crystal	system	theory	remark	result
Si$_{0.75}$Ge$_{0.25}$(001)-(2×1), clean surface	reaction PH3(g) → PH2* + H* (dissociative adsorption) at the two atoms of one dimer (bare Si and bare Si), 2.41 nm² cell	r2SCAN+rVV10	one random arrangement of the alloy	d(P–Si) at the TS (bond formed) 2.28 Å; d(H–Si) at the TS (bond formed) 2.05 Å; d(P–H) at the TS (bond cleaved) 1.57 Å; lower bound on the imaginary frequency of the transition state 916 cm-1
Cl-covered Si(001)-2×1 with rebonded SB steps	reaction PH3(g) + Cl* → PH2* + HCl(g) (exchange with a surface group; the two bonds swap partners) at a surface Si atom that is rebonded to a step, 4.73 nm² cell	r2SCAN+rVV10	the saddle covers only a later part of the step	d(P–Si) at the TS (bond formed) 2.27 Å; d(H–Cl) at the TS (bond formed) 1.60 Å; d(P–H) at the TS (bond cleaved) 1.63 Å; d(Si–Cl) at the TS (bond cleaved) 3.73 Å; lower bound on the imaginary frequency of the transition state 443 cm-1